[transition-state theory on r2SCAN+rVV10] bare W(110), reaction [C4H9S]* + WF6 → F* + [C4H9S]WF5* at a full inhibitor layer of butanethiol (bound by BuSH → C4H9S* + ½ H2; 6.1 per nm²), 1.48 nm² cell, gas at 10 Pa (remark: not checked against measurements; a higher saddle may lie on the way; an inhibitor lifts off the surface, over an unknown barrier; from a constrained structure, not a true saddle; includes a rearrangement of the surface; the adsorbed precursor is ionized, so this holds only at about one per cell; the product can fall back, so it assumes a further step that takes 1 s; the top may be a constrained point on the way into the layer; with estimated vibrations): log10 of the site-normalized net reaction rate in s⁻¹ at 250 °C, with competing channels neglected = -12.9, log10 of the site-normalized net reaction rate in s⁻¹ at 400 °C, with competing channels neglected = -13.1, log10 of the site-normalized net reaction rate in s⁻¹ at 550 °C, with competing channels neglected = -13.3